1. α-cristobalite SiO2(101) with 4.9 single silanols per nm², band of the Si-O stretch of O bonded to Hf and Si (mixed with the symmetric Hf-O stretch of O bonded to Hf and Si; the higher in wavenumber of 2 such; one mode per cell) at the reacting site after the step Hf-O-H* + SiCl4 → Hf-O-SiCl3* + HCl (earlier: HfCl4 binds at O-H and loses Cl as HCl, then H2O replaces the grafted group's Cl with OH, releasing HCl (three times)), 1.6 nm² cell: PBEsol (remark: such values missed their lab check in r2SCAN+rVV10; the product may have lower forms) harmonic frequency ω 1064 cm-1
2. β-Si3N4(0001) with 6.0 NH2 and 6.0 NH per nm², band of the scissor of NH2 bonded to two Si (one mode per cell) at the reacting site before the step N-MoF5* + N2H4 → N-MoF4(NHNH2)* + HF (earlier: MoF6 binds at N-H and loses F as HF; one surface proton had also moved), 1.5 nm² cell: rev-vdW-DF2 (remark: such values missed their lab check in r2SCAN+rVV10) harmonic frequency ω 1547 cm-1
3. monoclinic HfO2 (P21/c), substitutional silicon impurity at the hafnium site complexed with a substitutional tantalum impurity at the hafnium site (Si_Hf–Ta_Hf), charge +1, C1 symmetry, local vibrational mode: the 2nd highest of 2, mainly a stretch of O-Si: RPBE at r²SCAN's lattice (remark: its lab check passed, but had no case like this; may lie within the host's longitudinal optical band) harmonic frequency ω 835 cm-1
4. Si(001)-(2×1):H surface (termination intact outside the sites involved), band of the symmetric Si-H stretch of SiH3 bonded to Si (one mode per cell) at the reacting site after the step Si2H6(g) → SiH3* + SiH3* (at neighbouring atoms of two dimers in one row (bare Si and bare Ge)), supercell cross-section 2.4 nm²: rev-vdW-DF2 (remark: the product may have lower forms) harmonic frequency ω 2119 cm-1